{"formula": "Ca5N2SeS", "sg": "Cm, #8", "xc": "HSE", "energy of mixing from Ca5N2Se2 and Ca5N2S2 in the C2/m structure [meV/atom]": 2.456}